{"compound": "Si28B6P4O75 glass (a borophosphosilicate with Si, B and P in the atomic proportions 14:3:2)", "system": "reaction P-O + HBr → P-Br + H-O of one molecule with one P-O bond, at one 1.58 Å bond picked for a low transition state and for a low product, with the attacked P bonded to 4 O, and the leaving O to 1 P and 1 Si at an angle of 137° to the bond", "method": "r2SCAN on r2SCAN+rVV10 geometries", "remark": "not checked against measurements; the glass is a bond-switching model", "energy of the pre-reaction complex relative to the gas-phase molecule and the bare glass [eV]": -0.23}